rhombohedral C2HfN2Ti3(11-20) surface (space group R3m), thickness t = 7.7 Å by HSE06 hybrid DFT -> vacuum work function 3.28 eV
tetragonal O4PtRb3 (space group I4/mmm) by HSE06 hybrid DFT -> density of states N(E) averaged over approximately EF ± 0.4 eV 0.635 states/eV per atom